DFT results

DFT (PBEsol) gives intermetallic TaW (Fd-3m) a cell volume per atom of 16.5 Å^3/atom.
MEAM (force field) predicts that intermetallic Fe4Co (Fmmm) has a cell volume per atom of 11.6 Å^3/atom.
HSEsol gives the copper germanide Cu4Ge (I4/m) a cell volume per atom of 12.1 Å^3/atom.
HSE06 hybrid DFT predicts that Cd4Al3GaAs4S4 (R3m) has a cell volume per atom of 24.0 Å^3/atom.
SCAN predicts that the hafnium gallium nitride Hf6Ga2N (Fm-3m) has a cell volume per atom of 17.8 Å^3/atom.
PET-OMat-S (machine-learned potential) predicts that Ta12OsRu3 (I4/mmm) has a cell volume per atom of 17.1 Å^3/atom.
r2SCAN+D3(BJ) gives HfZrTiVTe8 (Cm) a cell volume per atom of 28.4 Å^3/atom.
PET-MAD-S 1.6 (machine-learned potential) predicts that Li2CuAs (Cmcm) has a cell volume per atom of 15.7 Å^3/atom.
PET-OMAD-S (machine-learned potential) predicts that K2ICl (P4/mmm) has a cell volume per atom of 37.4 Å^3/atom.
DFT (PBEsol) gives intermetallic Mn6WCr (Amm2) a cell volume per atom of 11.4 Å^3/atom.
SG4 gives La4Cs4Se3STe4 (R3m) a cell volume per atom of 37.6 Å^3/atom.
DFT (PBEsol) gives intermetallic Mg4Au3In (R-3m) a cell volume per atom of 18.3 Å^3/atom.
GFN1-xTB (tight binding) gives Al5InPAs5 (R3) a cell volume per atom of 22.2 Å^3/atom.
MACE-MPA-0 (machine-learned potential) gives Hg2SSe (I-42d) a cell volume per atom of 29.0 Å^3/atom.
PET-OMAD-S (machine-learned potential) predicts that intermetallic BaMg5Au2 (Immm) has a cell volume per atom of 24.1 Å^3/atom.
r2SCAN meta-GGA predicts that the tantalum niobium chromium boride Ta3NbCr4B8 (Cm) has a cell volume per atom of 9.8 Å^3/atom.